HSE06 hybrid DFT gives H interstitial in an amorphous In-Ti mixed oxide (In:Ti = 5:1 by moles of metal) (18 sampled sites that can trap electrons, Fermi level at the conduction band minimum) (remark: a learned potential made the glass; not checked against measurements; single trapped electrons weren't searched, and may be lower in hybrids) a percentage of sites whose stable charge state is +1 of 100 %.

HISS predicts that an O vacancy holding one H in amorphous In-La oxide (In:La = 5:1) (5 sampled sites that can trap electrons, Fermi level at the conduction band minimum) (remark: a learned potential made the glass; not checked against measurements) has a percentage of sites whose stable charge state is +1 of 100 %.